[r²SCAN] Pd6PtGa (P4/mmm): partial DOS of Pd 4d states at E_F per eV and Pd atom = 1.06, partial DOS of Pt 5d states at E_F per eV and Pt atom = 1.06, partial DOS of Ga 4s states at E_F per eV and Ga atom = 0.046, partial DOS of Ga 4p states at E_F per eV and Ga atom = 0.17